Simulation summary

Task: estimate the r²SCAN+rVV10 result for AlSiTe (space group R-3m).
Answer: calculated SOC-corrected minimum direct gap 1.53 eV

Q: What does r2SCAN meta-GGA give for PbB2O3F2 (space group P31m)?
A: The calculated SOC-corrected minimum direct gap is 5.34 eV.

Task: estimate the r²SCAN+rVV10 result for cinnabar-type mercury(II) selenide (space group P3_221).
Answer: calculated SOC-corrected minimum direct gap 1.02 eV
In experiments on HgSe (F-43m), the band gap is 0.0 eV (zero-gap material).

Task: estimate the r²SCAN+rVV10 result for Tl2ZrS3 (space group P2_1/m).
Answer: calculated SOC-corrected minimum direct gap 1.01 eV

Task: estimate the r2SCAN meta-GGA result for HgZnS2 (space group Pmn2_1).
Answer: calculated SOC-corrected minimum direct gap 0.86 eV

Q: What does r2SCAN meta-GGA give for BiMgO(AsO4) (space group P-1)?
A: The calculated SOC-corrected minimum direct gap is 3.90 eV.

Task: estimate the r²SCAN+rVV10 result for PtCr2O8 (space group C2/m).
Answer: calculated SOC-corrected minimum direct gap 1.36 eV

Q: What does r²SCAN+rVV10 give for barium hydride iodide (space group P4/nmm)?
A: The calculated SOC-corrected minimum direct gap is 2.95 eV.

Q: What does r2SCAN meta-GGA give for barium tungsten oxide (space group P2_1/m)?
A: The calculated SOC-corrected minimum direct gap is 2.83 eV.

Task: estimate the r2SCAN meta-GGA result for BaSnTeO6 (space group P312).
Answer: calculated SOC-corrected minimum direct gap 3.58 eV

Q: What does r2SCAN meta-GGA give for LaBiV2O8 (space group I-4m2)?
A: The calculated SOC-corrected minimum direct gap is 3.41 eV.

Task: estimate the r²SCAN+rVV10 result for Sr3Ca5Te8 (space group R-3m).
Answer: calculated SOC-corrected minimum direct gap 1.66 eV